Calculations on the gas-phase dissociation Rh(C5Me5)(cod) → Rh(C5Me5) + cod (cod: 1,5-cyclooctadiene) with r2SCAN-D4//ωB97X-D3(BJ) (remark: not checked against measurements) yield a bond dissociation energy at 0 K of 4.06 eV.

Calculations on the H interstitial at SF(4,1) on (0001) in SiC in P6₃mc (4H polytype, Zhdanov notation read toward the Si face, charge state +1, relative to its most stable bulk site on the lower-energy side of the polar fault) with r2SCAN (VASP) (remark: not checked against measurements; uncertain by about 0.005 eV from the potential step across the fault) yield a defect site energy at a distance of 0.8 Å from the central plane of the fault in the cation-face direction (coordination: 1 C) of 0.116 eV, a defect site energy at a distance of 1.0 Å from the central plane of the fault in the anion-face direction (coordination: 1 C) of 0.078 eV, a defect site energy at a distance of 1.6 Å from the central plane of the fault in the cation-face direction (coordination: 1 C) of 0.141 eV, a defect site energy at a distance of 1.7 Å from the central plane of the fault in the anion-face direction (coordination: 1 C) of 0.059 eV, a defect site energy at a distance of 3.5 Å from the central plane of the fault in the anion-face direction (coordination: 1 C) of 0.003 eV and a defect site energy at a distance of 4.2 Å from the central plane of the fault in the anion-face direction (coordination: 1 C) of 0.031 eV.

Calculations on interstitial H at the I2 stacking fault on (0001) in Ru in P63/mmc with PBEsol on r2SCAN geometries (remark: not checked against measurements) yield a ΔE_seg, most favourable site in the fault, negative values favouring segregation of -0.182 eV.

Calculations on MoF6 adsorbed on a full inhibitor layer of pyridine (bound by pyridine → C5H4N* + ½ H2; 4.5 per nm²), less one molecule per cell, on bare (100) face of TiN (lateral cell area 1.78 nm², under 10 Pa of gas) with transition-state theory on rev-vdW-DF2//r2SCAN+rVV10 (remark: not checked against measurements; it binds more strongly between the inhibitors; its electronic state is in doubt; the adsorbed precursor is ionized, so this holds only at about one per cell; with estimated vibrations) yield a log₁₀ of the equilibrium fractional surface coverage of the undissociated molecule at 400 °C, reactions excluded of 0.0.

With RPBE//rev-vdW-DF2, we obtain for the reaction CH2C(O)CHC(CH2)O* + O* → CH2C(O)CHC(CH)O* + OH* on Mo(321) (remark: not checked against measurements) a ΔE of reaction with adsorbates at infinite separation of 0.12 eV.

With rev-vdW-DF2//r2SCAN+rVV10, we obtain for the reaction Hf(acac)2* + 2 F* → Hf vacancy + HfF2(acac)2(g) at a top Hf atom (originally bonded to already come out onto the surface, 6.3 Å from its site, and has 6 F) on fluorinated (-111)-oriented slab of monoclinic HfO₂ with 18.3 × 10¹⁴ fluorine atoms per cm² (1.31 nm² cell of a rebuilt version of the surface) (remark: not checked against measurements; the surface has many rebuilt forms, and lower ones may exist; the surface is metastable, as it has a lower form) an energy change on desorption of the etch product of 3.24 eV.

With r2SCAN+rVV10, we obtain for the reaction O(surface) + F2(g) → 2 F(surface) + 1/2 O2(g) on rearranged F-containing amorphous SiO₂ after replacement of 2.1 O/nm² with 2 F each (surface area of 1.45 nm² per cell) (remark: not checked against measurements; one patch of a glass that a learned potential made) an average ΔE of reaction over the coverage range from zero to the present coverage of -4.28 eV.

With RPBE//rev-vdW-DF2, we obtain for the reaction SiH2Cl2* → SiH2Cl* + Cl* on Ni(111) (remark: it probably has a faster way to split; only an estimate, as no saddle converged; a reactant or product has no intact minimum) an Ea,app (from the gas-phase reactant) of 0.59 eV.

With ωB97M-V//r2SCAN+rVV10, we obtain for the etch step COF2(g) → COF (on 1 Hf and 1 O) + F (on 1 Hf) (COF2 breaking its C-F bond) on bare monoclinic HfO2(-111) (1.31 nm² cell) (remark: not checked against measurements) an adsorption energy E_ads prior to reaction, with negative values for exothermic adsorption of -0.84 eV and an energy change from the separated reactants to the product of -3.14 eV.

Calculations on an O atom (bonded to 2 In, 1 Ga and 1 Zn at 1.88 to 2.31 Å) in amorphous phase of In-Ga-Zn-O with 4:2:3 cation stoichiometry (defect-free, melt-quenched sample 3) with r2SCAN (remark: such values missed their lab check; a learned potential made the glass) yield a ¹⁷O quadrupole coupling C_Q (eQV_zz/h) of 2.54 MHz and an EFG asymmetry parameter η of 0.27.

Calculations on gaseous VO(OMe)2⁺ (singlet, cation of: dimethoxooxovanadium) with ωB97X-D3(BJ) yield a smallest vanadium–oxygen internuclear separation (central atom to ligand) of 1.533 angstrom, a maximum centre-to-ligand V–O distance of 1.692 angstrom, an O-V-O bond angle (min.) of 111 degrees and a maximum O–V–O valence angle of 114 degrees.

With ωB97M-V//ωB97X-D3(BJ), we obtain for gaseous ZrCl(OMe)2 (name: chlorodimethoxozirconium) (remark: not checked against measurements) a vertical ionization potential of 6.70 eV, an AIE of 6.49 eV, a vertical electron affinity (VEA) of 0.47 eV, an adiabatic electron affinity Eea of 0.56 eV and an anion vertical electron detachment energy (VEDE) of 0.57 eV.

Calculations on a Cl atom (bonded to Si, and to Zn of the surface) of intact adsorbed SiMe3Cl on clean a-InGaZnO₄ slab (coverage = 0.86/nm2) with HSE06 ΔSCF on r2SCAN+rVV10 geometries (remark: its lab check passed, but had no case like this; one small patch, and a learned potential made the glass; at best metastable, as a reacted form is lower) yield a binding energy Eb of the chlorine 2p3/2 level with respect to the vacuum level of the surface without adsorbates (calibrated to one measured line) of 206.24 eV.

With r2SCAN, we obtain for an O atom (bonded to 3 Ga; 3.89 Å from the defect) at interstitial H (charge -1; as a hydroxyl; nearest metals Ga at 2.5 Å, Ga at 2.5 Å, Zn at 2.9 Å, Ga at 3.0 Å and Ga at 3.2 Å) in amorphous ternary oxide containing gallium and zinc in a mole ratio of 2 to 1 (remark: not checked against measurements; a learned potential made the glass; metals trap two of the electrons, and in HSE06 such forms are almost never as stable as charge +1; includes a lasting rearrangement of the glass; without the cell's charged background, about 0.2 eV higher per unit of positive charge; with the core hole its sign may differ) an initial-state contribution to the O 1s binding energy shift from the average over O atoms in the defect-free film of 0.58 eV and an initial-state O 1s core-level binding energy shift relative to the same atom in the defect-free structure of 0.01 eV.

With PBE0-D3(BJ)//ωB97X-D3(BJ), we obtain for the loss of F⁻ from NbF₂ on gas-phase electron attachment to leave neutral NbF (remark: not checked against measurements) a thermochemical onset at 0 K of 3.23 eV.

With ωB97M-V//ωB97X-D3(BJ), we obtain for gaseous CrOBr2 (name: dibromooxochromium) (remark: spin-contaminated) an E(cation, optimized) − E(cation, neutral geometry) of -0.09 eV.

With r2SCAN+rVV10, we obtain for the removal of one surface atom as GeO(g) on Si₀.₅Ge₀.₅(100)-(2×1) precovered with 1 ML Cl (one per dimer atom), after adsorptive uptake of 6.5 O/nm² (surface area of 1.23 nm² per cell) (remark: not checked against measurements; a rebuilt layer, which a real surface needn't reach; an upper bound; one random arrangement of the alloy) a lowest removal energy found among the sites, with any ligands supplied by the surface of 2.47 eV.

Calculations on H₃PO₄ in an aqueous medium (singlet, protonated at phosphoryl O ×3; ligand, in any protonation state: phosphate) with B3LYP-D4/C-PCM with 12 explicit outer waters yield an avg. no. of H-bonds donated to outer H₂O of 3 and a ⟨nHB⟩ accepted from outer-shell waters of 4.

With scalar-relativistic r2SCAN, we obtain for the Zr + Xe system (two neutral atoms in free space) (lowest electronic state found, unrestricted calculation) a ⟨S²⟩ at 2.4 Å of 6.01, a ⟨S²⟩ at 2.6 Å of 6.01, a ⟨S²⟩ at 2.8 Å of 6.00, a ⟨S²⟩ at 3 Å of 6.00 and a ⟨S²⟩ at 3.25 Å of 6.00.

Calculations on the gas-phase reaction Si(vinyl)4 → SiH(vinyl)3 + C2H2 with transition-state theory on ωB97M(2)//PBE0-D3(BJ) (remark: not checked against measurements) yield a log10 of the first-order rate coefficient at the high-pressure limit, in s⁻¹, at 200 °C of -28.5, a log10 of the first-order rate coefficient at the high-pressure limit, in s⁻¹, at 300 °C of -21.1 and a log10 of the first-order rate coefficient at the high-pressure limit, in s⁻¹, at 400 °C of -16.0.

Calculations on the gas-phase reaction GeH3(OSiMe3) → GeH2 + SiMe3(OH) with ωB97M(2)//PBE0-D3(BJ) (remark: not checked against measurements) yield a reaction enthalpy ΔHr at T = 298 K of 187.5 kJ/mol.

Calculations on the reaction Al(C2H5)I2* → AlI2* + C2H5* on Al-terminated θ-CuAl2(001) with optB88-vdW//rev-vdW-DF2 (remark: the same calculation in rev-vdW-DF2 missed its lab check) yield an energy barrier for the surface reaction from the adsorbed initial state of 0.79 eV and an Ea,app (from the gas-phase reactant) of -1.31 eV.

Calculations on a Xe atom (bonded to 2 F) of gaseous xenon difluoride (XeF2) (isolated molecule) with PBEsol ΔSCF on r2SCAN+rVV10 geometries (remark: its lab check passed, but lacked some of these elements) yield a Xe 3d5/2 XPS binding energy on the vacuum scale with single-line experimental calibration of 679.48 eV.

With ωB97M-V//ωB97X-D3(BJ), we obtain for the dissociative attachment of a free electron to C₂F₅ (gas phase, products C₂F₄⁻ and F) (parent molecule: pentafluoroethyl radical) (remark: not checked against measurements) a thermochemical onset at 0 K of 3.14 eV.

With ωB97M-V//ωB97X-D3(BJ), we obtain for the electron-induced dipolar dissociation of gaseous GaFBr into F⁻ and GaBr⁺ (remark: not checked against measurements) a thermochemical onset at 0 K of 9.35 eV.

With HSE06, we obtain for a Si atom (bonded to 3 N at 1.69 to 1.79 Å and 1 Si at 2.53 Å; 1.8 Å from the defect's centre; 6.7 Å into the amorphous Si3N4 from the interface) at an N vacancy (charge -1; 5.8 Å into the amorphous Si3N4 from the interface) in a stack of Si₃N₄ with an overlayer of SiO₂ (remark: one small model of the interface) an IAO atomic charge of silicon in the electronic ground state of 1.14 e.

With HSE06, we obtain for interstitial H in amorphous In-Zn oxide (In:Zn = 2:1) (Fermi level at the conduction band minimum, against ½H2) (remark: a learned potential made the glass; not checked against measurements) a standard deviation of the formation energy over sites, charge state +1 of 0.23 eV.

With HSE06+rVV10 on r2SCAN+rVV10 geometries, we obtain for one chromium atom on an unsupported 1H-phase MoS₂ monolayer with one sulfur vacancy on the upper side (remark: not checked against measurements; assumes that the spin changes freely) a top-to-bottom penetration barrier (Eb) from the as-landed adsorbed state of 4.47 eV and a bottom-to-top penetration barrier (Eb) from the as-landed adsorbed state of 3.45 eV.

With scalar-relativistic Hartree-Fock, we obtain for the Sb + Pt system (two neutral atoms in free space) (lowest-energy electronic solution found, vs. two non-interacting atoms) (remark: not checked against measurements; lacks spin-orbit coupling, which matters here) a two-body interaction energy at 2 Å separation of 2.676 eV and a two-body interaction energy at 2.2 Å separation of 0.322 eV.

With ωB97X-D3(BJ), we obtain for gaseous Ge(O)Me⁻ (singlet, anion of: methyloxogermanium) a Hirshfeld charge q(Ge) of -0.07 e, a Hirshfeld charge q(O) of -0.62 e and a Hirshfeld partial charge on the methyl (Me) ligand of -0.32 e.

Calculations on a Zn atom (bonded to 4 O at 1.89 to 2.02 Å) in amorphous In-Ga-Zn oxide (In:Ga:Zn = 1:1:4) (defect-free, quenched sample 1) with HSE06 on r2SCAN geometries (remark: such values missed their lab check; a learned potential made the glass) yield a C_Q(⁶⁷Zn) of -18.0 MHz.

With rev-vdW-DF2 on r2SCAN+rVV10 geometries, we obtain for one Ni atom on substrate-free monolayer 1H-MoSe₂ with a Mo-centred vacancy including three of its first-shell Se atoms (cut from the top face) (remark: the same calculation in r2SCAN+rVV10 missed its lab check; the top is a crossing of two electronic states) a relative energy of the permeation transition state (reference: isolated atom) of -5.03 eV and a relative energy of the pass-through transition state (zero: adatom on pristine sheet) of -2.02 eV.